DFT results

Within DFT-PBEsol, the (0001) Ag1 Al1 surface (space group P63/m) (9.4 Å film) is found to have a surface energy γ of 0.8 J m-2.